DFT results

HSE06 on r2SCAN geometries gives an In atom (bonded to 5 O; 3.85 Å from the defect) at an O vacancy holding one H (charge +1; as H on metal; the missing O was bonded to 3 In and 1 Zn; nearest metals In at 2.1 Å, In at 2.2 Å, Zn at 2.4 Å, In at 2.8 Å and In at 3.4 Å) in amorphous In-Ga-Zn-O (In:Ga:Zn = 10:1:1) (remark: such values missed their lab check, which had only other elements; a learned potential made the glass) a quadrupole coupling C_Q of ¹¹⁵In of 213 MHz.